Tl2TeBr2Cl4 (I4/m) by r²SCAN+rVV10 -> mean Tl Bader volume 31.1 Å³, mean Te Bader volume 17.5 Å³, mean Br Bader volume 33.8 Å³, mean Cl Bader volume 29.2 Å³
AgScSnS3 (Pnma) by r²SCAN -> mean Ag Bader volume 20.8 Å³, mean Sc Bader volume 10.8 Å³, mean Sn Bader volume 24.0 Å³, mean S Bader volume 26.2 Å³
Zr6TiSb2 (P-62m) by r²SCAN -> mean Zr Bader volume 19.2 Å³, mean Ti Bader volume 22.1 Å³, mean Sb Bader volume 31.9 Å³
Zr3Cu2Zn3 (P-62m) by r²SCAN -> mean Zr Bader volume 15.4 Å³, mean Cu Bader volume 17.3 Å³, mean Zn Bader volume 18.9 Å³
Zr2AgGe2 (P4/mbm) by r²SCAN -> mean Zr Bader volume 15.5 Å³, mean Ag Bader volume 20.8 Å³, mean Ge Bader volume 20.5 Å³
Ba2NiRhIn6 (R-3m) by r²SCAN -> mean Ba Bader volume 29.6 Å³, mean Ni Bader volume 17.4 Å³, mean Rh Bader volume 23.1 Å³, mean In Bader volume 28.0 Å³
KEuCu2Te4 (P4mm) by r²SCAN+rVV10 -> mean K Bader volume 20.8 Å³, mean Eu Bader volume 20.1 Å³, mean Cu Bader volume 15.3 Å³, mean Te Bader volume 35.7 Å³
TaPdTe2 (P21/c) by r²SCAN+rVV10 -> mean Pd Bader volume 17.5 Å³, mean Ta Bader volume 15.5 Å³, mean Te Bader volume 32.4 Å³